Simulation summary

Task: estimate the HISS result for a Se vacancy with added F near the interface of amorphous HfO2 on monolayer WSe2 (1.6 Å into the monolayer WSe2 from interface 1) (remark: one site in one model; includes a wider rearrangement of the stack; its depth differs with its charge; the same calculation in HSE06 missed its lab check).
Answer: (+1/-1) charge transition level above the VBM of monolayer WSe₂ 0.32 eV and (-1/-2) charge transition level above the VBM of monolayer WSe₂ 1.17 eV